Within r2SCAN, SrAgAl3 (I4mm, no. 107) is found to have a plasma frequency ω_p of 5.46 eV, a Fermi velocity v_F (rms) of 8.62 ×10⁵ m/s, a resistivity–mean free path product (ρλ) of 14.3 ×10⁻¹⁶ Ω m², a minimum plasma frequency of 5.27 eV, a Drude plasma energy (maximum over directions) of 5.55 eV and a product of resistivity and electron mean free path along the most favourable axis of 13.6 ×10⁻¹⁶ Ω m².
La8Rh2Ir3 (C2/m) was studied in r2SCAN, where its average volume of lanthanum atoms by Bader partitioning equals 28.7 Å^3, its average volume of rhodium atoms by Bader partitioning equals 34.5 Å^3 and its average volume of iridium atoms by Bader partitioning equals 34.6 Å^3.
Within HSE06, Rb2TiOs3O12 (C2, no. 5) is found to have a calculated VBM–CBM gap of 0.87 eV.
PbV2(P2O7)2 (P-1) was studied in HSE06, where its calculated minimum direct band gap equals 3.24 eV and its calculated energy gap including spin-orbit interaction equals 3.18 eV.